In2SnTe [I-42d], Cd substituting for In, 1 in 16
functional: GGA-PBEsol
remark: doubtful: the moment doesn't fit the electron count, so bands are partly filled on this k-mesh
net spin magnetisation per cell: 0.628 μ_B
largest on-site spin moment: 0.055 μ_B

Hf2TiSiC4 [P3m1], Ta substituting for Ti, 1 in 4
functional: GGA-PBEsol
remark: doubtful
net spin magnetisation per cell: 0.241 μ_B
largest on-site spin moment: 0.008 μ_B

ZrMn6GaSn5 [P-6m2], neutral Sn vacancy (site 1 of 4), 39-atom cell
functional: r²SCAN
remark: doubtful
net spin magnetisation per cell: 61.98 μ_B

LiCa3SbO6 [R-3c], Ge-on-Sb substitution, 1 out of 4
functional: r²SCAN
net spin magnetisation per cell: 1 μ_B
largest on-site spin moment: 0.114 μ_B

ordered In0.875Al0.125As [R3m], neutral As vacancy (site 7 of 8), 48 atoms/cell
functional: r²SCAN
remark: doubtful
net spin magnetisation per cell: 0.986 μ_B

ordered In0.6Ga0.4As0.6Sb0.4 [F222], Fe-on-Ga substitution, 1 out of 6
functional: r²SCAN
net spin magnetisation per cell: 4.993 μ_B
largest on-site spin moment: 3.565 μ_B

Sr2AgO2Br [R-3m], Cd-on-Ag substitution, 1 out of 4
functional: r²SCAN
net spin magnetisation per cell: 1 μ_B
largest on-site spin moment: 0.163 μ_B

La2W3O12 [C2/c], Cd-on-La substitution, 1 out of 4
functional: GGA-PBEsol
net spin magnetisation per cell: 1 μ_B
largest on-site spin moment: 0.176 μ_B

In4Al3As2Sb5 [Cm], Pb-on-In substitution (site 3 of 4), 1 out of 12
functional: AM05
remark: doubtful
net spin magnetisation per cell: 0.002 μ_B
largest on-site spin moment: 0.000 μ_B

delafossite AgAlO2 [R-3m], Ge-on-Ag substitution, doped with 14.3% germanium
functional: mBJ
net spin magnetisation per cell: 1 μ_B
largest on-site spin moment: 0.317 μ_B

Tl4SiS4 [Cc], Cd-on-Tl substitution (site 1 of 4), 1 out of 16
functional: r²SCAN
net spin magnetisation per cell: 1 μ_B
largest on-site spin moment: 0.184 μ_B

LaTiNO2 [P1], As-on-O substitution (site 6 of 8), doped with 12.5% arsenic
functional: LDA
remark: doubtful
net spin magnetisation per cell: 0.000 μ_B
largest on-site spin moment: 0.000 μ_B

NaBa4B3N6 [Im-3m], K-on-Ba substitution, 1 out of 16
functional: GGA-PBEsol
remark: doubtful: the moment doesn't fit the electron count, so bands are partly filled on this k-mesh
net spin magnetisation per cell: 0.558 μ_B
largest on-site spin moment: 0.013 μ_B

LaCu2O4 [I41/a], neutral He at an interstitial site, 28 atoms/cell
functional: r²SCAN
net spin magnetisation per cell: 4 μ_B

zinc-blende AlAs [F-43m], Nb substituting for Al, 1 in 27
functional: SOGGA11
net spin magnetisation per cell: 1.991 μ_B
largest on-site spin moment: 0.939 μ_B

open-framework Si (Si24), substitutional Zn (site 1 of 3), 1 out of 60
functional: GGA-PBEsol
remark: doubtful: the moment doesn't fit the electron count, so bands are partly filled on this k-mesh
net spin magnetisation per cell: 0.792 μ_B
largest on-site spin moment: 0.120 μ_B

CoI3 [C2/m], neutral I vacancy (site 1 of 2), 32 atoms/cell
functional: DD-r2SCANH
net spin magnetisation per cell: 3 μ_B

TiPt4Se8Te2 [P3m1], neutral Pt vacancy (site 1 of 4), 45 atoms/cell
functional: HSE06+D3(BJ)
net spin magnetisation per cell: 2.258 μ_B
largest on-site spin moment: 0.294 μ_B

cubic CaSiO3 perovskite [Pm-3m], Co-on-Ca substitution, doped with 12.5% cobalt
functional: HSE
net spin magnetisation per cell: 3 μ_B

LiH3NI [P21], neutral H vacancy (site 3 of 3), 24 atoms/cell
functional: r2SCAN+D3(BJ)-ATM
net spin magnetisation per cell: 1 μ_B

rutile TiO2 [P42/mnm], La-on-Ti substitution, doped with 25% lanthanum
functional: r2SCAN+rVV10
net spin magnetisation per cell: 1 μ_B
largest on-site spin moment: 0.747 μ_B

SrSbAsO6 [P312], neutral F at an interstitial site, 27 atoms/cell
functional: GGA-PBEsol
net spin magnetisation per cell: 1 μ_B
largest on-site spin moment: 0.398 μ_B

CsSiP2O7F [P21], In-on-Si substitution, 1 out of 4
functional: PBEsol+D3(BJ)
net spin magnetisation per cell: 0.996 μ_B
largest on-site spin moment: 0.139 μ_B

sanmartinite (ZnWO4), Ga-on-W substitution, 1 out of 4
functional: GGA-PBEsol
net spin magnetisation per cell: 2.995 μ_B
largest on-site spin moment: 0.627 μ_B

BaPbHf2O6 [Amm2], Cu-on-Pb substitution, 1 out of 4
functional: r²SCAN
net spin magnetisation per cell: 1 μ_B
largest on-site spin moment: 0.633 μ_B

CsCdVCl6 [P312], neutral H at an interstitial site, 27 atoms/cell
functional: GGA-PBEsol
net spin magnetisation per cell: 7 μ_B
largest on-site spin moment: 2.045 μ_B

CsAgPbF6 [P312], neutral Li at an interstitial site, 27 atoms/cell
functional: HSE
remark: doubtful: two programs disagree under PBEsol
net spin magnetisation per cell: 1 μ_B

MgCoCrS4 [Imma], V substituting for Cr, 1 in 4
functional: r2SCAN+rVV10
net spin magnetisation per cell: 11 μ_B
largest on-site spin moment: 2.839 μ_B

NaLiMnS2 [P1], neutral Li on the Na site, 30 atoms/cell
functional: GGA-PBEsol
remark: doubtful: it relaxed to a cell whose proportions differ from the given one's by over 8%
net spin magnetisation per cell: 0.000 μ_B
largest on-site spin moment: 3.915 μ_B

Ba3SiO5 [I4/mcm], B substituting for Si, 1 in 8
functional: GGA-PBEsol
net spin magnetisation per cell: 1 μ_B
largest on-site spin moment: 0.082 μ_B

BaCuBiTe3 [P-1], Ti-on-Bi substitution, 1 out of 6
functional: BEEF-vdW
net spin magnetisation per cell: 1.001 μ_B
largest on-site spin moment: 0.918 μ_B

Cd25Fe2S27 [I4mm], middle pair
functional: HISS
net spin magnetisation per cell: 8 μ_B
largest on-site spin moment: 3.638 μ_B